Calculated properties

With DFT-PBEsol, we obtain for Zn2MgTe3 (space group P6_3mc) a lowest optical phonon at the zone centre (negative if imaginary) of 19.65 cm⁻¹. With DFT-PBEsol, we obtain for V2Nb (space group P-3m1) (on the lattice of Ti2Nb) a magnetic moment of 0.0 μB per atom. With PET-OMAD-S (machine-learned potential), we obtain for NaCs5Se3 (space group P-62m) a shear modulus (Hill average) of 2.76 GPa, a Young's modulus (Hill average) of 7.63 GPa, an elastic constant C11 of 26.46 GPa, an elastic constant C12 of 21.59 GPa, an elastic constant C13 of 1.01 GPa and an elastic constant C33 of 13.44 GPa. With GW (G₀W₀@PBE), we obtain for 3R-MoS2 ((0001) in-plane biaxial strain of -1.5%) a calculated band gap of 1.2 eV. Calculations on ordered Sn0.5Ge0.5 (space group P6_3mc) with LAK (remark: doubtful: it includes the strain energy of another functional's geometry) yield a formation energy of 0.1 eV per atom. Calculations on alpha-SnO (space group P4/nmm) ((001) in-plane biaxial strain of +1%) with DFT (LDA) (remark: without LO-TO splitting) yield a highest zone-center phonon of 455 cm⁻¹. With DFT-PBE, we obtain for In3P2As (space group C222) (uniaxial strain ε = +1% along [010]) a lattice constant a of 6.013 Å, a lattice constant b of 18.27 Å, a lattice constant c of 6.017 Å, a density of 4.837 g/cm³, a mean distance to the nearest neighbour of 2.603 Å and a shortest distance from In to its first shell of neighbours of 2.590 Å. With DFT-PBE, we obtain for AlNb6SiC4 (space group P-6m2) (remark: doubtful: it includes the strain energy of another functional's geometry) a formation energy of -0.6 eV per atom.